Relaxed structures from a DFT study of an adatom of Ni on free-standing monolayer antimonene (buckled honeycomb)

They can include metastable forms and reference structures, such as a clean host or a free molecule. Learned potentials proposed many of the starting structures, and made any amorphous part.

A slab (NiSb72, charge -2), relaxed in r2SCAN+rVV10:
73
Lattice="24.4254 0 0 -12.2127 21.153 0 0 0 18" pbc="T T F"
Sb -2.038 10.55 7.935
Sb 0.02 14.12 7.943
Sb 2.076 10.552 8.001
Sb 18.276 10.563 8.005
Sb -4.106 14.125 7.973
Sb -2.047 17.674 8.032
Sb -2.028 3.59 8.074
Sb 0 6.979 8.075
Sb 20.361 6.982 8.054
Sb 4.129 14.139 8.073
Sb 16.223 14.152 8.135
Sb 6.049 17.591 8.071
Sb 2.094 17.658 8.071
Sb 12.221 0.045 8.232
Sb 20.335 0.011 8.249
Sb 4.105 7.007 8.249
Sb 16.249 7.017 8.206
Sb 6.157 10.565 8.238
Sb 14.198 10.576 8.244
Sb -10.106 17.592 8.157
Sb -6.177 17.661 8.154
Sb 0.038 0.012 8.298
Sb 8.116 0.042 8.281
Sb 16.328 0.034 8.318
Sb 18.312 3.465 8.309
Sb 10.187 17.593 8.286
Sb 4.026 0.03 8.417
Sb 2.049 3.46 8.377
Sb 6.114 3.525 8.442
Sb 14.232 3.531 8.375
Sb 10.17 3.572 8.416
Sb 8.182 7.023 8.419
Sb 12.165 7.027 8.398
Sb 10.179 10.567 8.413
Sb 8.202 14.123 8.355
Sb 12.165 14.129 8.387
Ni 10.174 19.982 9.403
Sb -4.063 11.748 9.547
Sb -0.007 11.754 9.535
Sb -2.039 8.236 9.608
Sb -2.03 15.266 9.56
Sb 2.027 15.272 9.617
Sb 2.015 8.277 9.704
Sb 18.336 8.268 9.681
Sb 4.019 11.743 9.7
Sb 16.337 11.728 9.725
Sb -6.092 15.264 9.682
Sb -0.027 18.765 9.707
Sb -0.077 4.721 9.792
Sb 20.418 4.717 9.762
Sb 6.054 15.331 9.784
Sb 4.091 18.738 9.772
Sb -4.026 18.764 9.756
Sb 10.187 1.109 9.917
Sb 14.244 1.138 9.922
Sb 16.315 4.727 9.908
Sb 6.046 8.263 9.909
Sb 14.31 8.253 9.886
Sb 14.294 15.321 9.855
Sb -8.161 18.736 9.874
Sb 8.077 18.771 9.948
Sb 6.121 1.14 10.002
Sb 18.366 1.149 9.976
Sb 22.381 1.249 9.953
Sb 4.039 4.735 9.975
Sb 12.221 4.7 10.032
Sb 10.181 8.225 10.047
Sb 8.1 11.763 9.952
Sb 12.251 11.755 9.966
Sb 10.168 15.333 10.032
Sb 12.257 18.773 9.997
Sb 1.978 1.154 10.056
Sb 8.147 4.704 10.065

A slab (NiSb72, charge -2, net moment 2 μB), relaxed in r2SCAN+rVV10:
73
Lattice="24.4254 0 0 -12.2127 21.153 0 0 0 18" pbc="T T F"
Sb -2.018 10.545 7.899
Sb -4.086 14.118 7.885
Sb 0.01 14.105 7.919
Sb 22.376 3.454 7.997
Sb 0.024 7.04 8.039
Sb 20.321 7.033 8.034
Sb 2.064 10.528 8.049
Sb 18.258 10.544 8.012
Sb 4.108 14.081 8.017
Sb 16.251 14.084 8.018
Sb 14.204 17.659 8.039
Sb 0.065 0.019 8.068
Sb 10.16 17.572 8.09
Sb -6.108 17.691 8.078
Sb -2.048 17.695 8.083
Sb 2.046 17.679 8.062
Sb 6.152 17.673 8.051
Sb 8.039 21.137 8.086
Sb 2.07 3.479 8.228
Sb 6.144 10.537 8.237
Sb 8.201 14.1 8.216
Sb 4.074 0.045 8.271
Sb 8.135 0.036 8.333
Sb 16.326 0.049 8.269
Sb 12.205 0.052 8.291
Sb 18.269 3.474 8.256
Sb 4.109 7.03 8.285
Sb 16.216 7.038 8.3
Sb 14.185 10.525 8.298
Sb 12.147 14.081 8.255
Sb 6.12 3.523 8.437
Sb 14.219 3.54 8.404
Sb 10.196 10.533 8.401
Sb 10.177 3.544 8.491
Sb 8.167 7.039 8.491
Sb 12.193 7.057 8.513
Ni 10.165 20 8.8
Sb -4.06 11.773 9.501
Sb -0.037 11.762 9.543
Sb -2.046 15.231 9.539
Sb -2.04 8.251 9.579
Sb -6.087 15.237 9.57
Sb 2.026 15.258 9.57
Sb -0.073 4.665 9.66
Sb 20.415 4.692 9.663
Sb 1.972 8.238 9.74
Sb 18.372 8.258 9.716
Sb 4.049 11.788 9.705
Sb 16.344 11.796 9.711
Sb 6.079 15.296 9.673
Sb 14.28 15.319 9.671
Sb -8.185 18.757 9.716
Sb 4.105 18.763 9.714
Sb 22.431 1.231 9.787
Sb -4.085 18.743 9.788
Sb 0.015 18.755 9.751
Sb 8.103 18.773 9.817
Sb 12.249 18.789 9.791
Sb 14.269 1.148 9.945
Sb 1.996 1.175 9.899
Sb 18.347 1.174 9.933
Sb 3.999 4.689 9.939
Sb 16.326 4.69 9.943
Sb 8.105 11.806 9.898
Sb 10.166 15.283 9.907
Sb 6.067 1.13 9.985
Sb 10.201 1.133 10.002
Sb 6.058 8.269 9.962
Sb 14.292 8.259 10.016
Sb 12.22 11.794 9.951
Sb 8.119 4.688 10.104
Sb 12.237 4.664 10.107
Sb 10.169 8.264 10.115

A slab (NiSb72, charge -2, net moment 2 μB), relaxed in r2SCAN+rVV10:
73
Lattice="24.4254 0 0 -12.2127 21.153 0 0 0 18" pbc="T T F"
Sb -2.058 10.536 7.917
Sb -4.091 14.108 7.914
Sb 0.032 14.124 7.899
Sb 18.296 10.533 8.035
Sb 2.086 10.554 7.989
Sb 16.229 14.109 8.03
Sb -2.015 17.686 8.038
Sb 22.397 3.501 8.087
Sb 0.007 7.007 8.066
Sb 20.341 7.019 8.092
Sb 4.114 14.117 8.065
Sb 6.104 17.639 8.119
Sb -10.195 17.658 8.095
Sb -6.149 17.676 8.051
Sb 2.072 17.685 8.122
Sb 20.308 0.021 8.212
Sb 8.131 0.059 8.236
Sb 14.195 10.558 8.229
Sb 10.183 17.592 8.214
Sb -12.146 21.15 8.215
Sb 4.007 0.043 8.317
Sb 12.246 0.035 8.304
Sb 2.057 3.465 8.325
Sb 18.301 3.475 8.33
Sb 4.122 7.021 8.263
Sb 16.257 7.014 8.287
Sb 6.174 10.548 8.279
Sb 8.193 14.1 8.334
Sb 12.153 14.115 8.286
Sb 16.293 0.032 8.365
Sb 6.131 3.542 8.388
Sb 10.179 3.561 8.443
Sb 10.155 10.542 8.421
Sb 14.239 3.522 8.457
Sb 12.177 7.035 8.464
Sb 8.171 7.054 8.474
Ni 10.196 19.998 9.215
Sb -4.049 11.763 9.54
Sb 0 11.769 9.501
Sb -2.03 15.25 9.52
Sb -2.031 8.257 9.62
Sb 2.008 15.235 9.616
Sb -6.099 15.268 9.573
Sb 1.998 8.271 9.698
Sb 3.999 11.772 9.707
Sb 16.308 11.779 9.694
Sb 14.287 15.302 9.731
Sb -4.068 18.763 9.701
Sb -0.06 4.713 9.75
Sb 20.425 4.687 9.766
Sb 18.363 8.261 9.751
Sb 6.06 15.318 9.764
Sb -0.017 18.749 9.772
Sb 4.098 18.744 9.814
Sb -8.159 18.751 9.757
Sb 10.148 1.125 9.939
Sb 6.116 1.151 9.93
Sb 22.338 1.254 9.93
Sb 4.047 4.715 9.941
Sb 14.295 8.272 9.937
Sb 12.261 11.786 9.925
Sb 8.095 18.788 9.931
Sb 12.265 18.755 9.933
Sb 1.979 1.148 9.992
Sb 14.247 1.13 10.011
Sb 18.385 1.155 9.989
Sb 16.332 4.717 9.979
Sb 6.051 8.256 9.966
Sb 8.111 11.766 9.976
Sb 10.186 15.331 9.965
Sb 8.125 4.669 10.073
Sb 12.215 4.694 10.088
Sb 10.179 8.247 10.101

A slab (NiSb72, charge -2), relaxed in HSE06:
73
Lattice="24.4802 0 0 -12.2401 21.2005 0 0 0 18" pbc="T T F"
Sb -2.041 10.563 7.911
Sb -4.113 14.152 7.911
Sb 0.033 14.154 7.916
Sb 2.081 10.576 7.96
Sb 18.315 10.575 7.956
Sb -2.04 17.717 7.959
Sb -2.039 3.628 8.114
Sb -0.016 6.984 8.085
Sb 20.413 6.983 8.083
Sb 4.143 14.189 8.091
Sb 16.255 14.188 8.081
Sb -10.117 17.62 8.11
Sb 6.034 17.618 8.122
Sb -6.201 17.695 8.083
Sb 2.121 17.696 8.093
Sb 8.133 0.06 8.233
Sb 12.264 0.06 8.235
Sb 4.118 7.016 8.234
Sb 16.278 7.015 8.231
Sb 6.182 10.591 8.234
Sb 14.213 10.592 8.229
Sb 0.057 0.033 8.268
Sb 20.344 0.031 8.272
Sb 10.199 17.603 8.268
Sb 4.031 0.039 8.399
Sb 16.367 0.036 8.406
Sb 2.049 3.475 8.4
Sb 18.35 3.471 8.4
Sb 8.213 14.156 8.402
Sb 12.18 14.157 8.396
Sb 6.132 3.541 8.457
Sb 14.265 3.54 8.456
Sb 10.198 3.599 8.455
Sb 8.214 7.034 8.455
Sb 12.182 7.035 8.453
Sb 10.197 10.585 8.453
Ni 10.204 20.023 9.308
Sb -4.081 11.779 9.485
Sb -0.004 11.779 9.488
Sb -2.042 15.31 9.487
Sb -2.043 8.263 9.606
Sb -6.105 15.301 9.604
Sb 2.022 15.302 9.614
Sb 2.026 8.305 9.662
Sb 18.369 8.304 9.659
Sb 4.02 11.755 9.664
Sb 16.375 11.758 9.657
Sb -4.035 18.805 9.66
Sb -0.05 18.806 9.665
Sb -0.074 4.745 9.817
Sb 20.473 4.743 9.816
Sb 6.054 15.357 9.824
Sb 14.343 15.359 9.812
Sb -8.17 18.765 9.815
Sb 4.088 18.765 9.826
Sb 10.198 1.096 9.891
Sb 22.44 1.246 9.904
Sb 6.047 8.286 9.891
Sb 14.349 8.287 9.887
Sb 8.105 18.811 9.907
Sb 12.301 18.808 9.901
Sb 1.986 1.148 10.045
Sb 6.141 1.131 9.97
Sb 14.256 1.132 9.973
Sb 18.413 1.147 10.049
Sb 4.05 4.754 9.972
Sb 16.348 4.754 9.969
Sb 8.107 11.781 9.97
Sb 12.289 11.783 9.966
Sb 10.198 15.374 10.044
Sb 8.161 4.713 10.089
Sb 12.236 4.714 10.088
Sb 10.198 8.243 10.087

A slab (NiSb72, charge +2), relaxed in HSE06:
73
Lattice="24.4802 0 0 -12.2401 21.2005 0 0 0 18" pbc="T T F"
Sb -1.962 3.49 8.039
Sb 6.194 17.624 8.048
Sb 20.34 0.032 8.079
Sb -4.066 7.066 8.079
Sb 0.024 7.075 8.122
Sb -2.046 10.615 8.091
Sb 2.055 10.59 8.15
Sb 18.35 10.598 8.142
Sb -4.1 14.146 8.124
Sb -0.016 14.132 8.097
Sb 4.082 14.109 8.126
Sb -10.183 17.665 8.148
Sb 2.047 17.655 8.093
Sb 8.137 0.013 8.246
Sb 12.24 0.006 8.192
Sb 16.347 0.017 8.175
Sb 14.293 3.524 8.22
Sb 18.359 3.498 8.168
Sb 4.095 7.054 8.218
Sb 16.315 7.062 8.179
Sb 6.135 10.589 8.216
Sb 14.257 10.614 8.231
Sb 8.192 14.112 8.245
Sb 16.309 14.131 8.17
Sb 10.287 17.591 8.186
Sb -6.12 17.681 8.179
Sb -2.042 17.678 8.155
Sb -12.127 21.161 8.191
Sb 4.041 0.039 8.316
Sb 2.076 3.51 8.251
Sb 6.142 3.532 8.296
Sb 10.209 3.535 8.267
Sb 8.179 7.056 8.28
Sb 12.242 7.056 8.259
Sb 10.21 10.584 8.285
Sb 12.186 14.153 8.302
Ni 10.201 20.026 9.001
Sb 20.454 4.694 9.684
Sb -2.053 8.26 9.709
Sb -4.084 11.787 9.737
Sb -0.021 11.787 9.727
Sb -2.052 15.307 9.744
Sb 2.019 15.311 9.719
Sb 4.122 18.808 9.696
Sb 14.281 1.166 9.829
Sb 22.347 1.258 9.809
Sb -0.037 4.73 9.752
Sb 16.333 4.717 9.821
Sb 14.29 8.249 9.847
Sb 18.382 8.231 9.756
Sb 2.021 8.252 9.791
Sb 4.063 11.787 9.791
Sb 16.324 11.783 9.808
Sb -6.136 15.318 9.78
Sb 6.085 15.331 9.755
Sb 14.28 15.347 9.822
Sb -8.188 18.827 9.831
Sb -4.082 18.837 9.822
Sb 0.023 18.832 9.77
Sb 8.05 18.881 9.813
Sb 6.113 1.19 9.924
Sb 10.202 1.168 9.86
Sb 18.345 1.187 9.851
Sb 4.075 4.733 9.884
Sb 8.177 4.715 9.915
Sb 12.262 4.701 9.878
Sb 10.208 8.232 9.908
Sb 6.103 8.252 9.858
Sb 8.137 11.768 9.878
Sb 12.227 11.781 9.908
Sb 10.123 15.352 9.95
Sb 12.294 18.805 9.921
Sb 1.962 1.219 9.961

A slab (NiSb72, charge +2), relaxed in rev-vdW-DF2:
73
Lattice="24.5874 0 0 -12.2937 21.2933 0 0 0 18" pbc="T T F"
Sb -1.969 3.52 8.046
Sb -0.015 14.187 8.047
Sb 6.226 17.745 8.037
Sb 20.433 0.068 8.094
Sb -4.09 7.083 8.074
Sb 0.035 7.106 8.103
Sb -2.052 10.644 8.05
Sb 2.074 10.643 8.115
Sb 18.431 10.638 8.103
Sb -4.111 14.202 8.06
Sb 4.105 14.189 8.09
Sb 16.38 14.197 8.106
Sb 2.058 17.737 8.069
Sb 10.319 17.67 8.138
Sb -10.21 17.775 8.088
Sb -6.127 17.767 8.118
Sb -2.038 17.762 8.108
Sb 8.179 0.023 8.215
Sb 12.288 0.017 8.182
Sb 16.395 0.023 8.181
Sb 2.087 3.513 8.241
Sb 14.354 3.547 8.238
Sb 18.435 3.499 8.191
Sb 4.114 7.077 8.201
Sb 16.386 7.085 8.181
Sb 6.162 10.632 8.19
Sb 14.322 10.656 8.199
Sb 8.221 14.175 8.212
Sb -12.218 21.28 8.153
Sb 4.07 0.051 8.275
Sb 6.18 3.561 8.28
Sb 10.261 3.561 8.268
Sb 8.222 7.097 8.272
Sb 12.297 7.093 8.261
Sb 10.256 10.643 8.261
Sb 12.24 14.225 8.251
Ni 10.247 20.115 8.995
Sb 20.543 4.705 9.726
Sb -2.061 8.287 9.721
Sb -4.101 11.837 9.719
Sb -0.027 11.832 9.716
Sb -6.158 15.381 9.743
Sb -2.066 15.368 9.719
Sb 2.015 15.368 9.714
Sb 4.125 18.881 9.72
Sb -0.027 4.753 9.777
Sb 2.033 8.297 9.8
Sb 18.461 8.274 9.775
Sb 16.398 11.845 9.793
Sb 4.081 11.851 9.791
Sb 6.11 15.413 9.754
Sb 14.348 15.43 9.786
Sb -8.199 18.905 9.808
Sb -4.092 18.912 9.806
Sb 0.017 18.907 9.776
Sb 8.123 18.944 9.844
Sb 6.14 1.192 9.925
Sb 10.234 1.169 9.881
Sb 14.323 1.166 9.869
Sb 18.406 1.161 9.896
Sb 22.457 1.261 9.851
Sb 4.091 4.741 9.904
Sb 8.213 4.743 9.942
Sb 12.309 4.73 9.923
Sb 16.405 4.735 9.87
Sb 6.122 8.285 9.875
Sb 10.251 8.286 9.932
Sb 14.355 8.294 9.872
Sb 8.163 11.82 9.885
Sb 12.288 11.847 9.902
Sb 10.169 15.405 9.938
Sb 12.347 18.853 9.895
Sb 1.97 1.185 9.963

A slab (NiSb72, charge +1, net moment 1 μB), relaxed in rev-vdW-DF2:
73
Lattice="24.5874 0 0 -12.2937 21.2933 0 0 0 18" pbc="T T F"
Sb -2 3.522 8.042
Sb -2.053 10.646 8.023
Sb -4.11 14.203 8.034
Sb -0.008 14.195 8.024
Sb 6.2 17.745 8.038
Sb 20.416 0.059 8.13
Sb 0.028 7.101 8.086
Sb 20.486 7.085 8.069
Sb 2.074 10.637 8.096
Sb 18.423 10.633 8.092
Sb 4.106 14.184 8.076
Sb 16.377 14.187 8.092
Sb 10.292 17.668 8.145
Sb -10.226 17.76 8.069
Sb -6.133 17.77 8.105
Sb -2.042 17.77 8.103
Sb 2.055 17.753 8.072
Sb 0.078 0.008 8.159
Sb 8.18 0.029 8.236
Sb 12.289 0.026 8.214
Sb 16.4 0.036 8.224
Sb 18.421 3.506 8.225
Sb 4.121 7.076 8.22
Sb 16.373 7.083 8.204
Sb 6.17 10.63 8.209
Sb 14.315 10.647 8.214
Sb 8.232 14.176 8.229
Sb 4.068 0.052 8.281
Sb 2.088 3.514 8.257
Sb 14.344 3.549 8.287
Sb 6.17 3.558 8.315
Sb 10.254 3.563 8.316
Sb 8.216 7.09 8.314
Sb 12.288 7.088 8.305
Sb 10.25 10.634 8.293
Sb 12.237 14.208 8.253
Ni 10.248 20.115 8.997
Sb 20.55 4.721 9.725
Sb -2.055 8.293 9.69
Sb -4.092 11.838 9.683
Sb -0.02 11.836 9.679
Sb -6.149 15.377 9.71
Sb -2.058 15.364 9.687
Sb 2.027 15.369 9.689
Sb 6.111 15.411 9.739
Sb 4.129 18.877 9.727
Sb 22.49 1.265 9.841
Sb -0.038 4.753 9.757
Sb 2.025 8.298 9.781
Sb 18.47 8.281 9.765
Sb 16.41 11.844 9.778
Sb 4.076 11.851 9.773
Sb 14.362 15.42 9.762
Sb -8.205 18.891 9.782
Sb -4.093 18.902 9.796
Sb 0.017 18.9 9.775
Sb 8.124 18.919 9.836
Sb 6.141 1.177 9.937
Sb 10.239 1.161 9.906
Sb 14.331 1.162 9.9
Sb 18.427 1.173 9.927
Sb 4.088 4.747 9.922
Sb 16.41 4.745 9.896
Sb 6.123 8.293 9.895
Sb 14.363 8.297 9.89
Sb 8.171 11.827 9.9
Sb 12.299 11.844 9.91
Sb 10.2 15.404 9.938
Sb 12.363 18.863 9.864
Sb 1.991 1.185 9.965
Sb 8.205 4.737 9.977
Sb 12.309 4.729 9.962
Sb 10.251 8.285 9.964

A slab (NiSb72), relaxed in rev-vdW-DF2:
73
Lattice="24.5874 0 0 -12.2937 21.2933 0 0 0 18" pbc="T T F"
Sb -2.057 10.641 7.946
Sb 0.001 14.206 7.947
Sb 22.531 3.525 8.014
Sb 0.02 7.085 8.015
Sb 2.079 10.63 8.013
Sb -4.11 14.203 7.978
Sb 4.118 14.185 8.015
Sb 6.164 17.763 8.014
Sb 14.328 17.753 8.045
Sb 0.078 0.04 8.148
Sb 20.456 7.086 8.052
Sb 18.404 10.628 8.079
Sb 16.371 14.179 8.079
Sb 10.25 17.657 8.147
Sb -6.143 17.771 8.08
Sb -2.051 17.786 8.08
Sb 2.043 17.78 8.054
Sb 20.406 0.048 8.158
Sb 2.088 3.501 8.235
Sb 4.134 7.07 8.194
Sb 6.189 10.629 8.194
Sb 8.257 14.186 8.234
Sb 8.195 0.039 8.261
Sb 12.298 0.043 8.268
Sb 4.084 0.051 8.268
Sb 16.406 0.06 8.282
Sb 18.396 3.506 8.281
Sb 6.167 3.552 8.341
Sb 16.356 7.072 8.266
Sb 10.252 10.627 8.339
Sb 14.309 10.627 8.259
Sb 12.243 14.182 8.266
Sb 10.25 3.566 8.398
Sb 14.328 3.557 8.384
Sb 8.221 7.083 8.361
Sb 12.281 7.084 8.396
Ni 10.241 20.113 8.982
Sb -2.042 8.297 9.617
Sb -4.073 11.837 9.618
Sb -0.011 11.836 9.582
Sb -2.043 15.353 9.619
Sb 2.039 15.364 9.618
Sb -0.055 4.747 9.692
Sb 20.554 4.743 9.723
Sb 2.013 8.299 9.702
Sb 4.064 11.851 9.702
Sb -6.13 15.368 9.665
Sb 6.107 15.418 9.692
Sb 14.377 15.422 9.741
Sb -8.217 18.875 9.742
Sb 4.12 18.866 9.724
Sb 22.543 1.274 9.812
Sb 18.484 8.297 9.767
Sb 16.426 11.853 9.775
Sb -4.101 18.886 9.777
Sb 0.008 18.881 9.769
Sb 8.119 18.878 9.812
Sb 12.364 18.886 9.824
Sb 2.025 1.178 9.942
Sb 6.145 1.161 9.943
Sb 4.071 4.753 9.904
Sb 6.109 8.303 9.889
Sb 8.164 11.842 9.903
Sb 12.312 11.842 9.941
Sb 10.237 15.402 9.94
Sb 10.243 1.146 9.956
Sb 14.343 1.152 9.966
Sb 18.466 1.169 9.969
Sb 8.181 4.733 10.024
Sb 16.419 4.747 9.965
Sb 10.237 8.293 10.023
Sb 14.374 8.301 9.954
Sb 12.298 4.73 10.054

A slab (NiSb72, charge -1, net moment 1 μB), relaxed in rev-vdW-DF2:
73
Lattice="24.5874 0 0 -12.2937 21.2933 0 0 0 18" pbc="T T F"
Sb -2.051 10.631 7.936
Sb -4.113 14.203 7.943
Sb 0.012 14.204 7.936
Sb -2.05 3.559 8.041
Sb 0.006 7.054 8.04
Sb 20.479 7.054 8.049
Sb 2.082 10.627 8.004
Sb 18.405 10.626 8.02
Sb 4.138 14.211 8.04
Sb -10.236 17.738 8.047
Sb 6.137 17.739 8.042
Sb -2.049 17.785 8.02
Sb 2.081 17.774 8.049
Sb 16.351 14.209 8.054
Sb -6.179 17.772 8.054
Sb 0.059 0.034 8.198
Sb 20.427 0.035 8.198
Sb 8.18 0.05 8.237
Sb 12.31 0.052 8.24
Sb 4.134 7.056 8.221
Sb 16.354 7.056 8.24
Sb 6.2 10.634 8.221
Sb 14.29 10.633 8.237
Sb 10.244 17.674 8.199
Sb 4.063 0.052 8.317
Sb 16.426 0.054 8.322
Sb 2.077 3.489 8.311
Sb 18.41 3.491 8.322
Sb 8.26 14.199 8.311
Sb 12.23 14.199 8.318
Sb 6.159 3.554 8.389
Sb 10.246 3.587 8.404
Sb 14.332 3.554 8.403
Sb 8.232 7.076 8.394
Sb 12.26 7.076 8.404
Sb 10.246 10.633 8.39
Ni 10.244 20.11 9.172
Sb -2.047 8.292 9.62
Sb -4.084 11.835 9.576
Sb -0.011 11.835 9.567
Sb -6.136 15.371 9.631
Sb -2.048 15.363 9.576
Sb 2.039 15.37 9.621
Sb -0.072 4.749 9.749
Sb 2.017 8.311 9.706
Sb 18.473 8.311 9.722
Sb 4.055 11.84 9.706
Sb 16.434 11.841 9.723
Sb 6.095 15.43 9.75
Sb -4.087 18.884 9.723
Sb -0.01 18.883 9.722
Sb 20.563 4.749 9.756
Sb 14.392 15.433 9.759
Sb -8.219 18.856 9.759
Sb 4.12 18.854 9.756
Sb 10.244 1.128 9.926
Sb 22.536 1.267 9.878
Sb 6.098 8.308 9.909
Sb 14.389 8.308 9.926
Sb 8.121 18.886 9.878
Sb 12.365 18.885 9.88
Sb 6.152 1.148 9.963
Sb 14.337 1.145 9.971
Sb 2.009 1.161 10.004
Sb 18.482 1.158 10.01
Sb 4.069 4.757 9.954
Sb 16.42 4.755 9.971
Sb 8.159 11.84 9.954
Sb 12.326 11.841 9.963
Sb 10.242 15.422 10.005
Sb 8.193 4.732 10.055
Sb 12.293 4.731 10.064
Sb 10.242 8.281 10.055
